compound, theory, remark, result
"fcc Cu(100) grown on Cu3Au-type NbIr3(110), lattice match 3", r2SCAN+rVV10, -, work of separation W_sep 3.92 J m⁻²; shortest interatomic distance across the interface 2.37 Å; V_CPD 0.00364 eV
face-centered cubic Au(100) grown on body-centered cubic Ta(100), r2SCAN+rVV10, -, work of separation W_sep 4.28 J m⁻²; shortest interatomic distance across the interface 2.77 Å; V_CPD 1.23 eV
"tetragonal Nb5Te4(110) grown on fcc Cu(111), lattice match 4", r2SCAN+rVV10, -, work of separation W_sep 1.49 J m⁻²; shortest interatomic distance across the interface 2.55 Å; V_CPD -0.732 eV
body-centered cubic Nb(110) grown on thortveitite-type In2Si2O7(110), r2SCAN+rVV10, this method failed a lab check: work of separation, work of separation W_sep 2.77 J m⁻²
"cubic SiGe(110) grown on cubic Ge(100), lattice match 3", r2SCAN+rVV10, -, work of separation W_sep 1.92 J m⁻²; shortest interatomic distance across the interface 2.40 Å; interfacial dipole energy 0.113 eV
cubic MgAu(110) grown on cubic MnO(100), r2SCAN+rVV10, this method failed a lab check: work of separation, work of separation W_sep 1.31 J m⁻²
"α-Ti3AlC2(0001) grown on orthorhombic ZnGeN2(120), lattice match 2", r2SCAN+rVV10, this method failed a lab check: work of separation, work of separation W_sep 4.09 J m⁻²
"trigonal MgCl2(0001) grown on trigonal Mg3Nb6O11(0001), lattice match 2", r2SCAN+rVV10, -, work of separation W_sep 0.339 J m⁻²; shortest interatomic distance across the interface 2.48 Å; interfacial dipole energy -1.33 eV
fcc Co(100) grown on orthorhombic NiGe(001), r2SCAN+rVV10, -, work of separation W_sep 3.15 J m⁻²; shortest interatomic distance across the interface 2.33 Å; V_CPD -0.120 eV
cubic SiC2N4(100) grown on tetragonal GeO2(110), r2SCAN+rVV10, -, work of separation W_sep 1.35 J m⁻²; shortest interatomic distance across the interface 1.67 Å; interfacial dipole energy 0.574 eV
orthorhombic VB(010) grown on orthorhombic KAuO2(010), r2SCAN+rVV10, this method failed a lab check: work of separation, work of separation W_sep 4.73 J m⁻²
Fd-3m NdMg2(100) on P-6m2 WC(10-10), r2SCAN+rVV10, -, work of separation W_sep 3.25 J m⁻²; shortest interatomic distance across the interface 2.27 Å; V_CPD -2.38 eV
tetragonal MoSi2(001) grown on cubic SrSe(100), r2SCAN+rVV10, this method failed a lab check: work of separation, work of separation W_sep 0.774 J m⁻²
"face-centered cubic Au(111) grown on cubic ZnSe(111)A, lattice match 3", r2SCAN+rVV10, this method failed a lab check: work of separation, work of separation W_sep 1.31 J m⁻²
full-Heusler Co2FeAl(110) grown on cubic TiNiSn(110), r2SCAN+rVV10, this method failed a lab check: work of separation, work of separation W_sep 4.44 J m⁻²
Al2O3(0001) (corundum type)/TiAl(101) interface, r2SCAN+rVV10, this method failed a lab check: a work of adhesion's change between two substrates, work of separation W_sep 1.52 J m⁻²; work of adhesion (limited to the metal's work of cohesion) 1.52 J m⁻²; contact angle (CA) 105 °